| formula | case | functional | remark | shortest Sn-Rh distance from the solute [Å] | Bader charge of the Sn solute [e] | Hirshfeld magnetic moment of the Sn solute [μB] | Voronoi volume of the Sn solute [Å³] |
|---|---|---|---|---|---|---|---|
| Sn at the coincidence interface of Rh(111) with Si-terminated 3C-SiC(111) | most stable site, one solute atom per 0.75 nm², matched at 4:3 surface cells, rotated by 30°, SiC strained by 0.7% and 0.7% | DFT (r2SCAN) | an idealized interface, with no sites tried inside the SiC | 2.68 | 0.90 | 0.00 | 14.6 |